{"formula": "tetragonal ScPt₂Zn(100) slab", "sg": "I4̄m2", "case": "7.6 Å film", "xc": "HSEsol", "density of states N(E) averaged over approximately E_F ± 0.2 eV [states/eV per atom]": 0.381}
{"formula": "cubic Pd₃In₇", "sg": "Im3̄m", "case": "Sb replacing Pd (SbPd), 1 in 12", "xc": "hybrid DFT (HSE06)", "density of states N(E) averaged over approximately E_F ± 0.4 eV [states/eV per atom]": 0.245}
{"formula": "tetragonal FeCoNi₃", "sg": "I4mm", "xc": "MEAM (force field)", "remark": "without LO-TO splitting", "maximum zone-center phonon frequency (no LO-TO splitting) [cm⁻¹]": 308}
{"formula": "monoclinic BiSb₃O₂S₄", "sg": "Cm", "xc": "DD-r²SCANH", "computed bandgap energy [eV]": 2.2}
{"formula": "monoclinic Ti₂V₂C₃(001) slab", "sg": "C2/m", "case": "4.9 Å film", "xc": "DFT-PBEsol", "density of states N(E) averaged over approximately E_F ± 0.2 eV [states/eV per atom]": 1.014}
{"formula": "tetragonal Ti₃InAl₂", "sg": "P4/mmm", "xc": "DFT (r2SCAN)", "volume per atom [Å3/atom]": 17}
{"formula": "orthorhombic LaPdGe₂(001) slab", "sg": "Cmcm", "case": "4.4 Å film", "xc": "r²SCAN+D3(BJ)", "WF [eV]": 4.0}
{"formula": "clinopyroxene CaZnGe2O6", "sg": "C2/c", "case": "(001) surface, 5.2 Å film", "xc": "HISS", "EA [eV]": 3.2}
{"formula": "orthorhombic Pt₅Ga₃", "sg": "Pbam", "xc": "DFT (r2SCAN)", "lattice constant a [angstrom]": 5.527, "unit-cell parameter b [angstrom]": 10.92, "length of lattice vector c [angstrom]": 3.946, "mass per unit volume [g/cm3]": 16.52, "mean nearest-neighbour distance [angstrom]": 2.574, "average distance from Ga to its 12 nearest neighbors [angstrom]": 2.782}
{"formula": "tetragonal ordered Ge₀.₈Si₀.₂", "sg": "I4₁/amd", "xc": "DFT-PBEsol", "volume per atom [Å3/atom]": 22}
{"formula": "Ga2PSb", "sg": "C2/m", "case": "(010) surface, 5.5 Å film", "xc": "hybrid DFT (HSE06)", "WF [eV]": 4.1}
{"formula": "monoclinic ZrGe₂O₆", "sg": "C2/c", "case": "Sn replacing Zr (SnZr), 1 in 4", "xc": "PET-OMat-S (machine-learned potential)", "substitution energy E_sub [eV]": 5.8}